Simulation summary

B2GP-PLYP-D3(BJ)//ωB97X-D3(BJ) run on the gas-phase ion-pair formation e⁻ + Ta(CF3)Cl4 → TaCl4⁺ + CF3⁻ + e⁻ (remark: not checked against measurements) finished: thermochemical threshold energy at 0 K = 7.55 eV
PBE0-D3(BJ)//ωB97X-D3(BJ) run on gas-phase dissociative electron attachment e⁻ + Si(O)MeCl → SiMeCl⁻ + O (remark: not checked against measurements) finished: thermochemical threshold energy at 0 K = 5.08 eV
B2GP-PLYP-D3(BJ)//ωB97X-D3(BJ) run on CH⁺ formation from gas-phase CHBr (e⁻ + CHBr → CH⁺ + Br + 2e⁻) (remark: this method's mean absolute error is over its lab check's limit; a ground state's spin is unsure) finished: thermochemical threshold energy at 0 K = 14.02 eV
r2SCAN-D4//ωB97X-D3(BJ) run on gas-phase ion-pair formation e⁻ + SiH3(CH2tBu) → SiH2(CH2tBu)⁺ + H⁻ + e⁻ (remark: not checked against measurements) finished: thermochemical threshold energy at 0 K = 9.88 eV
ωB97M-V//ωB97X-D3(BJ) run on H⁻ formation from gaseous TaH₂F₂ by electron-induced ion-pair dissociation, leaving TaHF₂⁺ (remark: not checked against measurements) finished: thermochemical threshold energy at 0 K = 10.44 eV
PBE0-D3(BJ)//ωB97X-D3(BJ) run on gas-phase dissociative electron attachment e⁻ + CuCp(PMe3) → Cu(PMe3) + Cp⁻ (remark: not checked against measurements) finished: thermochemical threshold energy at 0 K = 1.84 eV
r2SCAN-D4//ωB97X-D3(BJ) run on F⁻ formation from gaseous XeF₄ by electron-induced ion-pair dissociation, leaving XeF₃⁺ (remark: not checked against measurements) finished: thermochemical threshold energy at 0 K = 9.98 eV
CCSD(T)//ωB97X-D3(BJ) run on electron-attachment-induced cleavage of vapor-phase AlOF₂ into neutral AlOF and the atomic fluorine anion (remark: not checked against measurements) finished: thermochemical threshold energy at 0 K = 1.59 eV
B2GP-PLYP-D3(BJ)//ωB97X-D3(BJ) run on the gas-phase dissociative ionization e⁻ + C2H3F → C2H3⁺ + F + 2 e⁻, parent molecule: fluoroethylene (remark: this method's mean absolute error is over its lab check's limit) finished: thermochemical threshold energy at 0 K = 13.83 eV
PBE0-D3(BJ)//ωB97X-D3(BJ) run on gas-phase DEA channel B(SH)₂ + e⁻ → B(SH) + SH⁻ (remark: not checked against measurements) finished: thermochemical threshold energy at 0 K = 1.57 eV
PBE0-D3(BJ)//ωB97X-D3(BJ) run on O⁻ formation from gaseous COI₂ by electron-induced ion-pair dissociation, leaving CI₂⁺ (remark: not checked against measurements) finished: thermochemical threshold energy at 0 K = 14.04 eV
r2SCAN-D4//ωB97X-D3(BJ) run on NiBr⁺ formation from gas-phase NiHBr (e⁻ + NiHBr → NiBr⁺ + H + 2e⁻) (remark: not checked against measurements; a ground state's spin is unsure) finished: thermochemical threshold energy at 0 K = 11.20 eV
ωB97M-V//ωB97X-D3(BJ) run on electron-attachment-induced cleavage of vapor-phase PbOF₂ into neutral PbOF and the atomic fluorine anion (remark: not checked against measurements) finished: thermochemical threshold energy at 0 K = -1.17 eV
ωB97M-V//ωB97X-D3(BJ) run on gas-phase dissociative ionization e⁻ + AsH2Ph → AsH2 + Ph⁺ + 2 e⁻ (remark: not checked against measurements) finished: thermochemical threshold energy at 0 K = 11.18 eV
B2GP-PLYP-D3(BJ)//ωB97X-D3(BJ) run on gas-phase electron-impact dissociative ionization WF₃Cl₃ + e⁻ → F⁺ + WF₂Cl₃ + 2e⁻ (remark: not checked against measurements) finished: thermochemical threshold energy at 0 K = 21.54 eV
CCSD(T)//ωB97X-D3(BJ) run on gas-phase electron-impact dissociative ionization NiCl₂(C₂H₄) + e⁻ → C₂H₄⁺ + NiCl₂ + 2e⁻ (remark: not checked against measurements) finished: thermochemical threshold energy at 0 K = 11.11 eV
CCSD(T)//ωB97X-D3(BJ) run on gas-phase dissociative electron attachment e⁻ + SnMeF3 → SnF3 + CH3⁻ (remark: not checked against measurements) finished: thermochemical threshold energy at 0 K = 3.08 eV
B2GP-PLYP-D3(BJ)//ωB97X-D3(BJ) run on Cl⁻ formation from gaseous InCl₂(OH) by electron-induced ion-pair dissociation, leaving InCl(OH)⁺ (remark: not checked against measurements) finished: thermochemical threshold energy at 0 K = 8.07 eV
B2GP-PLYP-D3(BJ)//ωB97X-D3(BJ) run on the gas-phase dissociative ionization e⁻ + ZrCl2(NEt2) → ZrCl(NEt2) + Cl⁺ + 2 e⁻ (remark: not checked against measurements; a ground state's spin is unsure) finished: thermochemical threshold energy at 0 K = 18.35 eV
PBE0-D3(BJ)//ωB97X-D3(BJ) run on H⁻ formation from gaseous GaHFCl by electron-induced ion-pair dissociation, leaving GaFCl⁺ (remark: not checked against measurements) finished: thermochemical threshold energy at 0 K = 11.28 eV
ωB97M-V//ωB97X-D3(BJ) run on gas-phase dissociative electron attachment e⁻ + Sn(SiMe3)Cl3 → Sn(SiMe3)Cl2 + Cl⁻ (remark: not checked against measurements) finished: thermochemical threshold energy at 0 K = 0.16 eV
PBE0-D3(BJ)//ωB97X-D3(BJ) run on gas-phase dissociative ionization e⁻ + PhNMe2 → C8H10N⁺ (SMILES [CH2]N(C)c1ccccc1) + H + 2 e⁻, parent molecule: N,N-dimethylaniline finished: thermochemical threshold energy at 0 K = 9.40 eV
ωB97M-V//ωB97X-D3(BJ) run on F⁻ formation from gaseous TaF₃ by electron-induced ion-pair dissociation, leaving TaF₂⁺ (remark: not checked against measurements) finished: thermochemical threshold energy at 0 K = 11.36 eV
B2GP-PLYP-D3(BJ)//ωB97X-D3(BJ) run on electron-attachment-induced cleavage of vapor-phase LuCl₃ into neutral LuCl₂ and the atomic chlorine anion (remark: not checked against measurements) finished: thermochemical threshold energy at 0 K = 1.62 eV
ωB97M-V//ωB97X-D3(BJ) run on dissociative electron capture by gaseous Mn(CO)₃ to form the Mn(CO)₂⁻ anion and neutral CO (remark: not checked against measurements; a ground state's spin is unsure; spin-contaminated) finished: thermochemical threshold energy at 0 K = 0.19 eV
ωB97M-V//ωB97X-D3(BJ) run on gas-phase dissociative ionization e⁻ + Ru(allyl)I(CO)2 → RuI(CO)2⁺ + allyl + 2 e⁻ (remark: not checked against measurements) finished: thermochemical threshold energy at 0 K = 10.80 eV
ωB97M-V//ωB97X-D3(BJ) run on gas-phase dissociative ionization e⁻ + SeH(OEt) → Se(OEt)⁺ + H + 2 e⁻ (remark: not checked against measurements) finished: thermochemical threshold energy at 0 K = 11.48 eV
PBE0-D3(BJ)//ωB97X-D3(BJ) run on gas-phase dissociative ionization e⁻ + SiI(OMe)3 → SiI(OMe)2 + OCH3⁺ (rearranged) + 2 e⁻ (remark: not checked against measurements) finished: thermochemical threshold energy at 0 K = 12.16 eV
ωB97M-V//ωB97X-D3(BJ) run on electron-attachment-induced cleavage of vapor-phase BF(NH₂) into neutral B(NH₂) and the atomic fluorine anion (remark: not checked against measurements) finished: thermochemical threshold energy at 0 K = 2.12 eV
PBE0-D3(BJ)//ωB97X-D3(BJ) run on gas-phase electron-impact dissociative ionization MnCl(CO)₄ + e⁻ → CO⁺ + MnCl(CO)₃ + 2e⁻ (remark: not checked against measurements) finished: thermochemical threshold energy at 0 K = 15.03 eV
PBE0-D3(BJ)//ωB97X-D3(BJ) run on electron-attachment-induced cleavage of vapor-phase H₂CN into neutral HCN and the atomic hydrogen anion, parent molecule: methaniminyl radical (remark: not checked against measurements) finished: thermochemical threshold energy at 0 K = 0.73 eV
PBE0-D3(BJ)//ωB97X-D3(BJ) run on gas-phase dissociative ionization e⁻ + SnCl2(NMe3) → SnCl(NMe3)⁺ + Cl + 2 e⁻ (remark: not checked against measurements) finished: thermochemical threshold energy at 0 K = 10.06 eV